Computed values

Cd2GeSiN4 in I-42m, #121 by DFT-LDA → reciprocal of the direction-averaged inverse hole effective mass 1.314 mₑ
monoclinic benzene (C6H6) in P21/c, #14, -1.5% isotropic strain within the (001) plane by r2SCAN+D3(BJ)-ATM (remark: doubtful) → reciprocal of the direction-averaged inverse hole effective mass 2.429 mₑ
InAl5SbAs5 in Pmm2, #25 by DFT (PBEsol) → reciprocal of the direction-averaged inverse hole effective mass 0.362 mₑ, polycrystalline shear modulus in the Voigt-Reuss-Hill approximation 34.42 GPa, polycrystalline Young's modulus (Hill) 87.94 GPa, ν_VRH 0.278, empirically estimated Vickers hardness 5.197 GPa
Na2TaVS4 in P-6 by MS0 (remark: doubtful: the gap is so narrow that the bands may be inverted) → reciprocal of the direction-averaged inverse hole effective mass 0.592 mₑ
Zn5In2O8 in I-4m2, #119 by DFT (r2SCAN) (remark: doubtful) → reciprocal of the direction-averaged inverse hole effective mass 0.647 mₑ
Sc2GeO5 in C2/c, -1% uniaxial strain along [010] by r2SCAN+rVV10 (remark: doubtful) → reciprocal of the direction-averaged inverse hole effective mass 2.838 mₑ
SrPb2Te3 in P-3m1, #164 by DFT (PBEsol) → reciprocal of the direction-averaged inverse hole effective mass 0.229 mₑ, polycrystalline shear modulus in the Voigt-Reuss-Hill approximation 23.59 GPa, polycrystalline Young's modulus (Hill) 59.54 GPa, elastic tensor component C11 71.16 GPa, elastic tensor component C12 19.71 GPa
SrZrTeO6 in P312, #149 by DFT (PBEsol) → reciprocal of the direction-averaged inverse hole effective mass 5.494 mₑ, polycrystalline shear modulus in the Voigt-Reuss-Hill approximation 41.96 GPa, polycrystalline Young's modulus (Hill) 109.3 GPa, elastic tensor component C11 208.4 GPa, elastic tensor component C12 108.8 GPa
Li4OBr2 in I4/mmm, #139, +2% equibiaxial strain in (110), other strain components zero by DFT (PBEsol) → reciprocal of the direction-averaged inverse hole effective mass 2.493 mₑ, energy difference ΔE with respect to the unstrained lattice 2.856 meV per atom, mean in-plane stress (negative in compression) 1.514 GPa
COTe in R3m, +2% uniaxial strain along [11-20] by TASK (remark: doubtful) → reciprocal of the direction-averaged inverse hole effective mass 2.172 mₑ
Ba2ScBiPb2O9 in Cmmm, #65 by optB88-vdW → reciprocal of the direction-averaged inverse hole effective mass 1.611 mₑ
RbNa2Au3BiP in R3m, #160 by DFT (PBEsol) (remark: doubtful: the gap is so narrow that the bands may be inverted) → reciprocal of the direction-averaged inverse hole effective mass 0.104 mₑ